Computed values

According to PET-OMat-S (machine-learned potential), Pb substituting for Sb (4-fold site) in Ni2AuAlSb2 (R3m) (1 in 8) has a substitutional energy of 0.77 eV.